Calculated properties

We ran ωB97M-V without VV10//ωB97X-D3(BJ) on gaseous TiH2Cl2 (name: dichlorodihydridotitanium) (remark: not checked against measurements) and found that its average static electronic dipole polarizability is 10.2 Å^3.